| Crystal | Case | Functional | Remark | Mean defect scattering rate of 2 THz phonons [ns⁻¹] | Mean defect scattering rate of 3 THz phonons [ns⁻¹] | Mean defect scattering rate of 4 THz phonons [ns⁻¹] | Mean defect scattering rate of 6 THz phonons [ns⁻¹] | Mean defect scattering rate of 8 THz phonons [ns⁻¹] | Mean defect scattering rate of 12 THz phonons [ns⁻¹] |
|---|---|---|---|---|---|---|---|---|---|
| 4H-SiC | Y_C defect, 4H structure, yttrium relaxes away from the quasi-cubic carbon site, net charge +2, 1 electron unpaired, 1 × 10^20 defects/cm^3, ignoring scattering by free carriers | PBEsol (partly with r²SCAN force constants) + T-matrix and Boltzmann transport | the same calculation in r2SCAN missed its lab check on dopants that give free carriers; the defect's scattering is probably a little low; leaves out scattering by the defect's spin or reorientation; from a small supercell, whose images affect the defect strongly | 5.4 | 64 | 87 | 170 | 230 | 240 |